DFT results

r2SCAN predicts that the neutral Cu interstitial (Cu_i) in LaBSiO5 stillwellite (#144) (24-atom cell) (remark: doubtful: the result may have an error that comes from the set-up or the analysis) has a maximum local spin moment of 0.089 μ_B.